First-principles data

amorphous La2O3, reaction La-O + HF → La-F + H-O of one molecule with one La-O bond, at one 2.48 Å bond picked as typical, with the attacked La bonded to 7 O, and the leaving O to 4 La at angles of 93°, 98° and 103° to the bond; rev-vdW-DF2 on r²SCAN+rVV10 geometries (remark: the same calculation in r2SCAN+rVV10 missed its lab check on reaction energies; a learned potential made the glass; other bonds change too; the search is unsure in glasses with a metal; the molecule falls apart with no barrier; the attacked bond doesn't fully break); reaction energy (from the free gas and the empty glass, negative if favourable) -1.24 eV
cubic nickel disilicide (space group Fm3̄m), free-standing 0.93 nm thick (111) film, 9 atomic layers thick, terminated on each side by Si 0.78 Å above the next Ni plane before relaxation, current in the [101̄] direction at 300 K; r2SCAN (remark: not checked against measurements); ballistic conductance per width (Fermi level shifted by -0.2 eV) 5.17 G₀/nm; ballistic conductance per width (Fermi level shifted by -0.1 eV) 5.44 G₀/nm; ballistic conductance per width (Fermi level shifted by +0.1 eV) 8.07 G₀/nm; ballistic conductance per width (Fermi level shifted by +0.2 eV) 9.10 G₀/nm
a-SiO₂ with an OH site density of 4.1 sites/nm², reaction Mo(CO)6 → Mo(CO)5* + CO at a full inhibitor layer of acetic acid (bound by AcOH + OH* → C2H3O2* + H2O; 3.4 per nm²), in-plane cell area 1.45 nm²; HSE06-D3(BJ)//r²SCAN+rVV10 (remark: not checked against measurements; one patch of a glass that a learned potential made; the slab has a lower form); transition-state energy (relative to the separated reactants) 0.77 eV; activation barrier (from the adsorbed state) 1.51 eV; shift of the transition-state energy by the inhibitor (inhibited less uninhibited surface, each at its best site) 0.52 eV; reaction energy (from the separated reactants to the adsorbed products) 0.43 eV; reaction energy (from the separated reactants to the separated products) 0.65 eV
H2O adsorbed on fluorinated α-Al2O3(0001), with 15.3 bridging F per nm², coverage 0.73 per nm², intact; HSE06-D3//r²SCAN+rVV10 (remark: not checked against measurements); adsorption energy (negative if bound) -0.13 eV
gaseous Sr(mmp)2, mmp: 1-methoxy-2-methyl-2-propoxo; PBE0-D3(BJ); dipole moment 1.15 D; HOMO energy -5.75 eV; calculated HOMO-LUMO gap 5.02 eV; zero-point energy 828.2 kJ/mol; standard entropy at 298 K 609 J/(mol K); harmonic wavenumber of the strongest infrared band 1012 cm-1
monoclinic zirconium(IV) oxide (space group P2₁/c), Moᵢ; r2SCAN (remark: this charge state isn't settled); Bader charge of the Mo atom (defect charge +4) 2.17 e; Bader charge of the Mo atom (defect charge +2) 1.49 e
O-atom loss on electron ionization of gaseous RhOF (products: RhF⁺ + O + 2 e⁻); PBE0-D3(BJ)//ωB97X-D3(BJ) (remark: not checked against measurements); thermochemical threshold energy at 0 K 13.18 eV
clean Cu(111) surface, surface Cu atom (bonded to 9 Cu, and to Al of the adsorbate; 0.1 Å below the adsorbate-free surface's top heavy atom) beside intact adsorbed AlF3, θ = 1.14 nm⁻²; r²SCAN ΔSCF on r²SCAN+rVV10 geometries (remark: its lab check passed, but had no case like this); core-level Cu 2p3/2 binding energy (from the Fermi level, calibrated to one measured line) 932.90 eV; core-level Cu 2p3/2 binding-energy shift (relative to the substrate's own line) 0.10 eV; initial-state part of the Cu 2p3/2 shift (relative to the substrate's own line) 0.14 eV; final-state (screening) part of the Cu 2p3/2 shift (relative to the substrate's own line) -0.04 eV
Σ9 (221)[1-10] symmetric tilt grain boundary in bcc Nb; PBEsol (remark: not checked against measurements); work of separation 3.84 J/m²
a-HfO₂ with an OH site density of 6.7 sites/nm², reaction O-H* + Hf(OtBu)4 → O-Hf(OtBu)3* + tBuOH (Hf(OtBu)4 = tetrakis(tert-butoxo)hafnium) at a full inhibitor layer of acetylacetone (enol) (bound by Hacac + OH* → C5H7O2* + H2O; 3.3 per nm²), less one molecule per cell,, in-plane cell area 1.19 nm²; r²SCAN+rVV10 (remark: not checked against measurements; a surface atom is drawn up, over an unknown barrier; one patch of a glass that a learned potential made); reaction energy (from the separated reactants to the adsorbed products) 0.74 eV; reaction energy (from the separated reactants to the separated products) 1.12 eV
surface reaction CH₂CHCH_ads → C₂H₂_ads + CH₂_ads on CoSi₂(111), Si termination; rev-vdW-DF2 (remark: this method missed its lab check); activation barrier from the adsorbed reactant 0.96 eV
transition state of the gas-phase ligand exchange SiCl(CH3)3 + SiH3N(CH3)2 → Si(CH3)3(N(CH3)2) + SiH3Cl, singlet pathway; ωB97X-D3(BJ); Si-Cl distance (forming bond) 2.68 Å; Si-Cl Mayer bond order (forming bond) 0.27
4-layer stack of H-MoTe2 in AbA CaC BcB CbC stacking, site letters run upward through the stack, cations lowercase and anions uppercase; HSE06 on r²SCAN+rVV10 geometries (remark: not checked against measurements); valence band maximum relative to the vacuum above (at K) -5.104 eV; share of the valence band maximum on layer 1 from the bottom 99 %; share of the valence band maximum on layer 2 from the bottom 1 %; share of the valence band maximum on layer 3 from the bottom 0.00 %; share of the valence band maximum on layer 4 from the bottom 0.00 %; conduction band minimum relative to the vacuum above (at 0.60 of the way from Γ to K) -3.778 eV
amorphous Ga-Zn mixed oxide with a molar Ga-to-Zn ratio of 1:1, O atom (bonded to 1 Ga and 3 Zn at 1.87 to 2.33 Å), non-defective cell, melt-quench realization 2; LAK on r²SCAN geometries (remark: such values missed their lab check; a learned potential made the glass; the sign means little, as η is near 1); quadrupole coupling C_Q of ¹⁷O 3.37 MHz
O interstitial defect in a low-density amorphous InGaZnO₄ network (5.24 g cm⁻³), at a site where it rests at charge 0 as a peroxide ion, with O bonded to Ga at 1.87 Å, Zn at 2.11 Å, and O bonded to Ga at 1.91 Å, In at 2.54 Å, Fermi level at the conduction band minimum, against ½O2; HSE06 (relaxed in HSE06) (remark: a learned potential made the glass; not checked against measurements, and a related check on crystals missed; one site in one model; a lower form of another sort isn't counted); formation energy (charge -1) 0.49 eV
polar orthorhombic (Pca21) Hf₀.₅Zr₀.₅O₂ with Cd on 3.12% of the cation sites and compensating vacancies on 1.56% of the O sites, no applied stress, random alloy modelled by one Zr₁₆Hf₁₅CdO₆₃ SQS, single-domain, axis convention: 1 the longest axis, 3 parallel to P on the fluorite-referenced branch; LDA (remark: not checked against measurements); piezoelectric constant e33 -1.45 C/m²; piezoelectric constant e31 -0.97 C/m²; piezoelectric constant e32 -1.49 C/m²; piezoelectric constant e15 -0.10 C/m²; piezoelectric constant e24 0.71 C/m²
reaction 2 Ni(iPr-dad)2(g) + 1/2 Si2Cl6(g) → Ni2Si(s) + 4 CH3CHCH2(g) + 4 CH3CN(g) + 4 C2H2(g) + 4 HCN(g) + 13/2 H2(g) + 3 HCl(g), iPr-dad: 1,4-diisopropyl-1,4-diazabutadiene; ωB97M(2) with measured sublimation enthalpies and rev-vdW-DF2's formation energy of the solid (remark: the same calculation in ωB97M-V missed its lab check); reaction enthalpy at 298 K 20.05 eV
C_O with an additional H near the a-SiO₂/a-InGaZnO₄ interface, model 2, 1.7 Å into the a-SiO₂ from interface 1; HISS (remark: one site in one model; not checked against measurements); binding energy (positive if bound) relative to a free H atom (charge +1 before and after) 4.04 eV; binding energy (positive if bound) relative to a free H atom (charge 0 before and after) 4.57 eV; binding energy (positive if bound) relative to a free H atom (Fermi level at mid-gap of amorphous InGaZnO4) 3.62 eV; binding energy (positive if bound) relative to a free H atom (Fermi level at the CBM of amorphous InGaZnO4) 4.37 eV
amorphous Ga-Zn mixed oxide with a molar Ga-to-Zn ratio of 1:2, Ga atom (bonded to 4 O at 1.78 to 1.97 Å), non-defective cell, melt-quench realization 2; HSE06 on r²SCAN geometries (remark: such values missed their lab check; a learned potential made the glass; the sign means little, as η is near 1); quadrupole coupling C_Q of ⁷¹Ga 28.0 MHz
3C-carborundum, Na_Si, defect conc. 1E20/cm³, zero charge, 3 unpaired e⁻; HSE06 (partly with r²SCAN force constants) + T-matrix and Boltzmann transport (remark: the same calculation in r2SCAN missed its lab check; leaves out scattering by the defect's spin or reorientation; the change in the bonds probably reaches beyond the atoms calculated; from a small supercell, whose images affect the defect strongly); mean phonon-defect scattering rate from the mass change alone (2 THz) 0.0022 ns⁻¹; mean phonon-defect scattering rate from the mass change alone (3 THz) 0.012 ns⁻¹; mean phonon-defect scattering rate from the mass change alone (4 THz) 0.040 ns⁻¹; mean phonon-defect scattering rate from the mass change alone (6 THz) 0.25 ns⁻¹; mean phonon-defect scattering rate from the mass change alone (8 THz) 1.3 ns⁻¹; mean phonon-defect scattering rate from the mass change alone (12 THz) 8.7 ns⁻¹
Si₃N₄ (amorphous), reaction Si-N + H2S → Si-SH + H-N of one molecule with one Si-N bond, for one representative 1.81 Å Si–N bond, attacked Si coordinated by 4 N, leaving N by 3 Si, at 114° and 125° to the breaking bond; PBE0-D3(BJ) on r²SCAN+rVV10 geometries (remark: a learned potential made the glass); calculated gap of the cell at Γ (before the molecule comes) 4.89 eV; calculated gap of the cell at Γ (with the molecule beside it, before it reacts) 4.84 eV; calculated gap of the cell at Γ (in the product) 4.48 eV
B2 ruthenium monoaluminide, Pd_Ru; r2SCAN (remark: not checked against measurements); relaxation volume 1.0 Å³; slope of the formation energy with tensile biaxial strain in the (001) plane -15 meV/%; slope of the formation energy with tensile strain under uniaxial stress along [100] -5 meV/%
bare TiN(100), reaction [C4H7O]* + MoO2Cl2 → Cl* + [C4H7O]MoO2Cl* at a full inhibitor layer of butanal (bound by butanal → C4H7O* + ½ H2; 5.6 per nm²), 1.78 nm² cell; r²SCAN+rVV10 (remark: not checked against measurements); reaction energy (from the separated reactants to the adsorbed products) -1.61 eV
antipolar Pbca HfO₂ co-doped with 6.25% Y on the cation sublattice and 3.12% F on the anion sublattice, no applied stress, one SQS realization with cell contents Hf₃₀Y₂O₆₂F₂; HSE06 on r²SCAN+rVV10 geometries (remark: not checked against measurements); highest filled level relative to the polar Pca21 phase's (aligned at the anions) -0.11 eV; lowest empty level relative to the polar Pca21 phase's (aligned at the anions) -0.20 eV